Calculated properties

| Formula | Space group | System | Functional | Remark | Result |
|---|---|---|---|---|---|
| WMo | Cmmm | - | GGA-PBE | - | density of states within about 0.2 eV of the Fermi level 0.542 states/eV per atom |
| (110)-oriented D03 Mn$_{3}$Si surface | - | 6.0-Å-thick slab | revPBE | doubtful | density of states within about 0.2 eV of the Fermi level 1.140 states/eV per atom; spin polarisation near the Fermi level 18.79 %; largest spin moment on one atom 2.497 μB |
| CdAl5 | P2/m | (001) surface, 21.6 Å film | LDA | - | density of states within about 0.2 eV of the Fermi level 0.442 states/eV per atom |
| ZrTiSn2 | Pmn21 | (100) surface, 6.3 Å film | GGA-PBEsol | - | density of states within about 0.2 eV of the Fermi level 0.771 states/eV per atom |
| (001)-oriented B20 MnSi surface | - | 8.9-Å-thick slab | LDA | - | density of states within about 0.2 eV of the Fermi level 0.799 states/eV per atom; spin polarisation near the Fermi level -18.88 %; largest spin moment on one atom 2.396 μB |
| CuSnO2 | P4mm | sheet, 3 layers | GGA-PBEsol | doubtful | density of states within about 0.2 eV of the Fermi level 0.385 states/eV per atom |
| monoclinic MoReSe$_{4}$ | #8 | - | revPBE | - | density of states within about 0.2 eV of the Fermi level 0.414 states/eV per atom |
| (110)-oriented orthorhombic Fe$_{3}$NiB$_{2}$ surface | #42 | 3.6-Å-thick slab | GGA-PBEsol | doubtful | density of states within about 0.2 eV of the Fermi level 0.732 states/eV per atom |
| tetragonal KFe$_{2}$As$_{2}$ | #139 | - | AM05 | - | density of states within about 0.2 eV of the Fermi level 0.867 states/eV per atom; spin polarisation near the Fermi level -66.30 %; largest spin moment on one atom 0.819 μB |
| MgAl$_{2}$ | - | film with its surfaces parallel to the (0001) planes, approximately 7 Å thick, {111} in cubic notation, with cadmium replacing the outermost aluminum | LDA+SOC | doubtful | density of states within about 0.2 eV of the Fermi level 0.357 states/eV per atom |
| (110)-oriented B2 AlRu surface | - | 8.4-Å-thick slab | LDA | - | density of states within about 0.2 eV of the Fermi level 0.875 states/eV per atom |
| (001)-oriented orthorhombic Hf$_{2}$ZrMoPb$_{2}$ surface | #71 | 7.6-Å-thick slab | GGA-PBEsol | - | density of states within about 0.2 eV of the Fermi level 0.592 states/eV per atom |
| (001)-oriented monoclinic ordered NiGe$_{0.5}$Si$_{0.5}$ surface | #11 | 5.7-Å-thick slab | GGA-PBEsol | - | density of states within about 0.2 eV of the Fermi level 0.558 states/eV per atom |
| (010)-oriented orthorhombic ordered WSi$_{1.5}$Ge$_{0.5}$ surface | #38 | 9.1-Å-thick slab | GGA-PBE | doubtful | density of states within about 0.2 eV of the Fermi level 0.483 states/eV per atom |
| TiIrO4 | Cmmm | (100) surface, 12.8 Å film | GGA-PBEsol | - | density of states within about 0.2 eV of the Fermi level 0.475 states/eV per atom |
| (100)-oriented tetragonal VNbO$_{4}$ surface | #119 | 7.7-Å-thick slab | GGA-PBE | - | density of states within about 0.2 eV of the Fermi level 0.500 states/eV per atom; spin polarisation near the Fermi level 88.14 %; largest spin moment on one atom 1.364 μB |
| Ni3Sn4 | C2/m | (110) surface, 7.8 Å film | LDA | - | density of states within about 0.2 eV of the Fermi level 0.679 states/eV per atom |
| AuCuSn$_{2}$ | - | film with its surfaces parallel to the (010) planes, approximately 11 Å in thickness, {0001}-oriented with respect to the parent hexagonal axes | GGA-PBE | - | density of states within about 0.2 eV of the Fermi level 0.535 states/eV per atom |
| (001)-oriented cubic Nb$_{4}$AlTe$_{8}$ surface | #216 | 5.6-Å-thick slab | revPBE | - | density of states within about 0.2 eV of the Fermi level 0.968 states/eV per atom |
| (0001)-oriented corundum-type Ti$_{2}$O$_{3}$ surface | - | 9.3-Å-thick slab | GGA-PBE | - | density of states within about 0.2 eV of the Fermi level 1.053 states/eV per atom |
| (0001)-oriented hexagonal AuAg$_{3}$ surface | #194 | 4.7-Å-thick slab | LDA | doubtful | density of states within about 0.2 eV of the Fermi level 0.255 states/eV per atom |
| (010)-oriented orthorhombic TaWO$_{4}$ surface | #65 | 14.2-Å-thick slab | GGA-PBEsol | doubtful | density of states within about 0.2 eV of the Fermi level 0.435 states/eV per atom |
| VMoN2 | P-3m1 | - | GGA-PBE | - | density of states within about 0.2 eV of the Fermi level 0.494 states/eV per atom; mean Fermi velocity 4.748 10⁵ m/s |
| (101)-oriented tetragonal HfTaO$_{4}$ surface | #123 | 11.5-Å-thick slab | PW91 | - | density of states within about 0.2 eV of the Fermi level 0.543 states/eV per atom |
| CsCl-type LiAg | Pm-3m | (110) surface, 4.4 Å film | r2SCAN+D3(BJ) | - | density of states within about 0.2 eV of the Fermi level 0.313 states/eV per atom |
| (010)-oriented monoclinic NiCuAl surface | #8 | 5.5-Å-thick slab | r²SCAN | - | density of states within about 0.2 eV of the Fermi level 0.496 states/eV per atom |
| orthorhombic Si$_{2}$CGe | #31 | - | PBE+D3(BJ) | - | density of states within about 0.2 eV of the Fermi level 0.166 states/eV per atom |
| MnCoNi2 | Pmmm | (110) surface, 6.1 Å film | GGA-PBEsol | not the ground state; doubtful | density of states within about 0.2 eV of the Fermi level 1.152 states/eV per atom; spin polarisation near the Fermi level -43.73 %; largest spin moment on one atom 3.418 μB |
| Mn$_{3}$Sn | - | film with its surfaces parallel to the (0001) planes, ~8 Å thick, outermost Mn replaced by Fe | GGA-PBEsol | - | density of states within about 0.2 eV of the Fermi level 0.947 states/eV per atom; spin polarisation near the Fermi level 9.84 %; largest spin moment on one atom 2.060 μB |
| (11-20)-oriented rhombohedral Zr$_{2}$CN surface | #166 | 8.2-Å-thick slab | GGA-PBE | - | density of states within about 0.2 eV of the Fermi level 0.261 states/eV per atom |
| TiCu | Pnma | (100) surface, 7.8 Å film | GGA-PBE | - | density of states within about 0.2 eV of the Fermi level 1.482 states/eV per atom |
| (100)-oriented tetragonal LiTiO$_{2}$ surface | #141 | 4.1-Å-thick slab | r²SCAN | - | density of states within about 0.2 eV of the Fermi level 0.499 states/eV per atom |